HgAl2O4 (space group P-42m)
functional: MACE-MPA-0 (machine-learned potential)
shear modulus (Hill average): 40.86 GPa
Young's modulus (Hill average): 107.8 GPa
elastic constant C11: 128.1 GPa
elastic constant C12: 93.72 GPa
elastic constant C13: 72.04 GPa
elastic constant C33: 160.0 GPa

SnReS4 (tin rhenium sulfide) (space group Pmma, no. 51)
functional: PET-OMat-S (machine-learned potential)
shear modulus (Hill average): 16.66 GPa
Young's modulus (Hill average): 43.77 GPa
Poisson's ratio (Hill average): 0.313
longitudinal speed of sound in a polycrystal: 3.289 km/s
transverse speed of sound in a polycrystal: 1.714 km/s
elastic Debye temperature: 206.5 K

intermetallic Ni5CuAl4 (space group P4/mmm, no. 123)
functional: PET-OMat-S (machine-learned potential)
shear modulus (Hill average): 56.49 GPa
Young's modulus (Hill average): 151.7 GPa
elastic constant C11: 180.5 GPa
elastic constant C12: 151.0 GPa
elastic constant C13: 148.3 GPa
elastic constant C33: 191.0 GPa

Cs2AlInC4O12 (space group P-1, no. 2)
functional: SevenNet-0 (machine-learned potential)
shear modulus (Hill average): 20.14 GPa
Young's modulus (Hill average): 51.99 GPa
Poisson's ratio (Hill average): 0.291
longitudinal speed of sound in a polycrystal: 4.361 km/s
transverse speed of sound in a polycrystal: 2.369 km/s
elastic Debye temperature: 319.2 K